Computed values

| compound | space group | theory | remark | lattice constant c [Å] |
|---|---|---|---|---|
| Ba2Hg2AsSbF2 | P4mm, no. 99 | GGA-PBEsol | doubtful | 9.220 |